Computed values

Calculations on C2H7NS in Cc with r2SCAN+rVV10+SOC (remark: doubtful: it includes the strain energy of another functional's geometry) yield an enthalpy of formation of -0.22 eV atom⁻¹.
With r²SCAN, we obtain for MnPb4 in Fmmm (remark: not the ground state) a longest Pb–neighbour distance in the first coordination sphere of 3.427 Å.
With PBEsol, we obtain for NaGeSb in #186 a volume per atom of 27.3 Å³/atom.
Calculations on ZrScTi2Ni8Ga4 in #139 with r²SCAN yield an electronic density of states near the Fermi level (within about 0.4 eV) of 0.657 states/eV per atom.
With LDA, we obtain for TiPt2S3Se3 in Cm (remark: doubtful: it includes the strain energy of another functional's geometry) an enthalpy of formation of -0.72 eV atom⁻¹.
Calculations on BiCuHf2N4 in #63 with PET-OMat-S (machine-learned potential) yield a volume per atom of 13.4 Å³/atom.
With r²SCAN, we obtain for ZrMnRh2 in #123 a lattice parameter along the a axis of 4.275 Å, a cell parameter along the c axis of 3.450 Å, a volumetric mass density of 9.268 g/cm3 and a mean NN distance of 2.747 Å.
With PBEsol+SOC, we obtain for Mn3N in #182 an electronic density of states near the Fermi level (within about 0.2 eV) of 1.267 states/eV per atom, a maximum site-projected spin moment of 0.861 μB and a largest absolute orbital contribution to an atom's magnetic moment of 0.008 μB.
Calculations on TaTiW2 in #131 with LDA (remark: doubtful: it includes the strain energy of another functional's geometry) yield a ΔE vs. Fm-3m order of 12.63 meV/atom.
Calculations on Co2Zn2GaSn in Amm2 with MACE-MPA-0 (machine-learned potential) yield a compression modulus of 108 GPa.
Calculations on PbTe in #63 with HSE06 yield a theoretical E_gap of 0.35 eV. Experiment gives PbTe (Fm-3m) a band gap of 0.3 eV (approximate).
With MS-B86bl, we obtain for Hf5ZrSe3 in #146 an electronic density of states near the Fermi level (within about 0.2 eV) of 0.331 states/eV per atom.
With r2SCAN+rVV10, we obtain for Sn2BiNbO6 in #146 an average electron effective mass of 1.06 m_0.
Calculations on CoP2O6 in #162 with HSE06 (remark: not the ground state; doubtful: it includes the strain energy of another functional's geometry) yield an enthalpy of formation of -2.06 eV atom⁻¹.
Calculations on CoPt5Zn4 in #123 (+1% biaxial strain in the (001) plane) with r²SCAN yield a volume per atom of 14.1 Å³/atom.
Calculations on Mg3Sc2Co2 in #12 (-0.8% uniaxial strain along [001]) with r²SCAN yield an electronic density of states near the Fermi level (within about 0.2 eV) of 0.595 states/eV per atom, a total energy per atom referenced to zero strain of 0.189 meV/atom and a uniaxial tensile stress (negative in compression) of -0.424 GPa.
With HSEsol, we obtain for IrNi5 in P-62m (at 4 GPa) (remark: doubtful) a volume per atom of 11.2 Å³/atom.
Calculations on CdSnBe2Te4 in #5 with PBEsol yield an optical constant k at λ = 193 nm of 2.349.
Calculations on a two-dimensional structure of ScGeBiTe4 (+0.5% biaxial strain in its plane) with HSE06 yield a mean NN distance of 2.957 Å, a distance between the outermost atomic planes of 10.58 Å, a shortest Te–neighbor distance in the first coordination shell of 2.854 Å and a longest Te–neighbour distance in the first coordination sphere of 3.257 Å.
Calculations on WAs in Pnma with PBEsol yield a volume per atom of 16.0 Å³/atom.
Calculations on Sc3As2Se in #12 (Immm order) with HSE06 yield an electronic density of states near the Fermi level (within about 0.4 eV) of 0.261 states/eV per atom.
Calculations on ZnCdO4 in P21/c with r²SCAN yield a volume per atom of 11.0 Å³/atom.
Calculations on CsKIn2O2 in #8 with WC (remark: doubtful: it includes the strain energy of another functional's geometry) yield an enthalpy of formation of -1.10 eV atom⁻¹.
With HSE06+D3, we obtain for C7H5P in #7 (on the lattice of C7H5As) a mean NN distance of 1.164 Å and a mean P-site bond distance (CN = 2) of 1.719 Å.